{"formula": "lanthanum copper silicide (LaCuSi)", "sg": "P63/mmc, no. 194", "xc": "DFT (r2SCAN)", "resistivity at 300 K [μΩ cm]": 49}